DFT results

[LAK on r2SCAN geometries] a-InGaZnO4 (cooling rate 270 K/ps), O atom (bonded to 2 Ga and 2 Zn; 2.70 Å from the defect) at an O vacancy holding one H (charge +1; as H on metal; the missing O was bonded to 1 In and 3 Zn; nearest metals Zn at 1.9 Å, Zn at 1.9 Å, Zn at 2.3 Å, In at 2.4 Å and Ga at 3.6 Å) (remark: such values missed their lab check; a learned potential made the glass): quadrupole coupling C_Q of ¹⁷O = -2.42 MHz